First-principles data

Calculations on Cu2EuLiP2 (#164) with r2SCAN yield a rigidity modulus of 53 GPa and a Young's modulus of 132 GPa.

With r²SCAN+rVV10, we obtain for LaNbO12P2S (#9) a rigidity modulus of 24 GPa and a Young's modulus of 64 GPa.

With r2SCAN, we obtain for As2GdLi3 (#164) a rigidity modulus of 48 GPa and a Young's modulus of 113 GPa.

With r²SCAN+rVV10, we obtain for AuGeLi2 (#216) a rigidity modulus of 38 GPa and a Young's modulus of 97 GPa.

With r²SCAN+rVV10, we obtain for Au3Bi2Rb3 (#166) a rigidity modulus of 9 GPa and a Young's modulus of 25 GPa.

Calculations on S2TeZn3 (#9) with r²SCAN+rVV10 yield a rigidity modulus of 31 GPa and a Young's modulus of 82 GPa.

With r²SCAN+rVV10, we obtain for potassium calcium chloride (KCaCl3) (#62) a rigidity modulus of 12 GPa and a Young's modulus of 32 GPa.

With r²SCAN+U, we obtain for Gd7O26Ti8 (#1) a rigidity modulus of 67 GPa and a Young's modulus of 172 GPa.

With r2SCAN, we obtain for TiGe2 (P6222) a rigidity modulus of 100 GPa and a Young's modulus of 236 GPa.

Calculations on Nb2O3 (C2/c) with r2SCAN yield a rigidity modulus of 113 GPa and a Young's modulus of 292 GPa.

With r²SCAN+rVV10, we obtain for Eu2HgLi (#123) a rigidity modulus of 16 GPa and a Young's modulus of 40 GPa.

Calculations on MgOY3 (#221) with r2SCAN yield a rigidity modulus of 53 GPa and a Young's modulus of 128 GPa.